DFT results

Task: estimate the DFT-r2SCAN result for ruthenium diffusion by exchange with a vacancy in RhAl [Pm-3m, no. 221] (Ru substituting for Al together with an Al vacancy as the initial state, whose lowest-energy solute-vacancy complex places Ru on an Rh site) (remark: not checked against measurements; the host rearranges differently round the pair and the lone vacancy).
Answer: solute–vacancy binding energy (positive = attractive) 0.22 eV

Task: estimate the PBEsol on r2SCAN geometries result for La migration by the vacancy mechanism in ScAl [Pm-3m] (on Sc's site, paired with a vacancy of Sc) (remark: not checked against measurements; may not be converged with the cell's size).
Answer: solute–vacancy binding energy (positive = attractive) 0.23 eV

Q: What does PBEsol on r2SCAN geometries give for copper diffusion by exchange with a vacancy in Ni2Al3 [P-3m1, no. 164] (occupying the Al lattice site, associated with a missing Al atom) (remark: not checked against measurements; the host rearranges differently round the pair and the lone vacancy; in the lowest pair an atom of Ni has filled the Al vacancy and left its own site empty)?
A: The solute–vacancy binding energy (positive = attractive) is 0.32 eV.

Q: What does RPBE on r2SCAN geometries give for niobium diffusion by exchange with a vacancy in Ti3SiC2 [P6_3/mmc, no. 194] (occupying the Si lattice site, associated with a missing Si atom) (remark: not checked against measurements)?
A: The solute–vacancy binding energy (positive = attractive) is -0.03 eV.

Task: estimate the optB86b-vdW on r2SCAN geometries result for calcium diffusion by exchange with a vacancy in Nb4N3 [I4/mmm, no. 139] (occupying the Nb lattice site, associated with a missing Nb atom) (remark: not checked against measurements).
Answer: solute–vacancy binding energy (positive = attractive) 0.04 eV

Q: What does PBEsol on r2SCAN geometries give for palladium diffusion by exchange with a vacancy in IrSi [Pnma, no. 62] (Ir-substitutional, in a pair with V_Ir, axes chosen so that c > a > b) (remark: not checked against measurements)?
A: The solute–vacancy binding energy (positive = attractive) is 0.03 eV.

Q: What does PBEsol on r2SCAN geometries give for hafnium diffusion by exchange with a vacancy in TaB2 [P6/mmm, no. 191] (occupying the Ta lattice site, associated with a missing Ta atom) (remark: not checked against measurements)?
A: The solute–vacancy binding energy (positive = attractive) is 0.00 eV.

Task: estimate the optB86b-vdW on r2SCAN geometries result for nickel diffusion by exchange with a vacancy in MoC [P-6m2, no. 187] (occupying the C lattice site, associated with a missing C atom) (remark: not checked against measurements).
Answer: solute–vacancy binding energy (positive = attractive) 0.27 eV

Q: What does RPBE on r2SCAN geometries give for copper diffusion by exchange with a vacancy in PtAl2 [Fm-3m, no. 225] (occupying the Al lattice site, associated with a missing Al atom) (remark: not checked against measurements)?
A: The solute–vacancy binding energy (positive = attractive) is -0.02 eV.

Task: estimate the DFT-r2SCAN result for Zn migration by the vacancy mechanism in V2AlC [P63/mmc] (on Al's site, paired with a vacancy of Al) (remark: not checked against measurements).
Answer: solute–vacancy binding energy (positive = attractive) -0.05 eV

Q: What does PBEsol on r2SCAN geometries give for gold diffusion by exchange with a vacancy in TaN [P-6m2, no. 187] (occupying the N lattice site, associated with a missing N atom) (remark: not checked against measurements; may not be converged with the cell's size; the host rearranges differently round the pair and the lone vacancy)?
A: The solute–vacancy binding energy (positive = attractive) is 1.11 eV.

Q: What does RPBE on r2SCAN geometries give for beryllium diffusion by exchange with a vacancy in HfN [Fm-3m, no. 225] (occupying the N lattice site, associated with a missing N atom) (remark: not checked against measurements)?
A: The solute–vacancy binding energy (positive = attractive) is 0.20 eV.

Q: What does RPBE on r2SCAN geometries give for Na migration by the vacancy mechanism in ZrSi2 [Cmcm] (on Si's site, paired with a vacancy of Si, axes c < a < b) (remark: not checked against measurements)?
A: The solute–vacancy binding energy (positive = attractive) is -0.06 eV.